First-principles data

crystal, symmetry, functional, result
C₁₄H₁₂ClNO₂S, P1̄, r2SCAN+rVV10, hole mass (at 10° from the normal to the bc plane) 6.0 m_e; hole mass (at 13° from [01−1]) 11 m_e; hole mass (at 19° from b) 25 m_e
K₂(HCO₃)F·H₂O, P2₁/m, DFT (r2SCAN), elastic constant (C11) 58.0 GPa; elastic constant (C12) 19.7 GPa; elastic constant (C13) 23.9 GPa; elastic constant (C22) 38.2 GPa; elastic constant (C23) 13.5 GPa; elastic constant (C33) 55.6 GPa
Al2 Au1 Ir2 Mn1 Ti2, P4̄m2, DFT (r2SCAN), mean Bader charge (Ti) 1.49 e; mean Bader charge (Mn) -0.51 e; mean Bader charge (Ir) -2.51 e; mean Bader charge (Au) -1.34 e; mean Bader charge (Al) 1.94 e
Bi3 Zr4, I4̄3d, DFT (r2SCAN), reflectance (450 nm) 41 %; reflectance (550 nm) 44 %; reflectance (633 nm) 47 %; reflectance (650 nm) 48 %